Calculated properties

| crystal | space group | case | method | result |
|---|---|---|---|---|
| thortveitite (Sc$_2$Si$_2$O$_7$) | - | ε$_{biax}$ = -2% in the (001) plane | DFT (PBEsol) | strain-induced change in total energy 7.273 meV/atom; average in-plane stress (tensile positive) -4.880 GPa |
| Zn$_6$S$_5$Te | Cm | -1% axial strain in the [100] direction | Stillinger-Weber (force field) | strain-induced change in total energy 0.584 meV/atom; stress along the uniaxial loading direction (positive for tension) -0.882 GPa |
| Al$_4$Ga$_3$PAs$_6$ | Cm | ε$_{biax}$ = -2% in the (100) plane | PET-MAD-S 1.6 (machine-learned potential) | strain-induced change in total energy 8.802 meV/atom; average in-plane stress (tensile positive) -3.212 GPa |
| tetragonal NbNaO$_3$ | P4/mbm | ε$_{biax}$ = +0.5% in the (100) plane | PET-OMAD-S+D3(BJ) (machine-learned potential) | strain-induced change in total energy 0.665 meV/atom; average in-plane stress (tensile positive) 1.779 GPa |
| SrCa2F6 | P-3m1 | -1.2% biaxial strain in the (0001) plane | PET-MAD-S 1.6 (machine-learned potential) | strain-induced change in total energy 1.742 meV/atom; average in-plane stress (tensile positive) -1.608 GPa |
| TiZr$_5$N$_6$ | C2/m | +4.5% axial strain in the [001] direction | PET-OMat-S (machine-learned potential) | strain-induced change in total energy 21.46 meV/atom; stress along the uniaxial loading direction (positive for tension) 13.05 GPa |
| Pb$_7$SeTe$_6$ | C2/m | ε$_{biax}$ = +1.6% in the (001) plane | PET-OMat-S (machine-learned potential) | strain-induced change in total energy 2.969 meV/atom; average in-plane stress (tensile positive) 0.863 GPa |
| Ge13Si3 | Cm | -1.5% uniaxial strain along [010], other dimensions held | GFN1-xTB (tight binding) | strain-induced change in total energy 2.177 meV/atom; stress along the uniaxial loading direction (positive for tension) -1.974 GPa |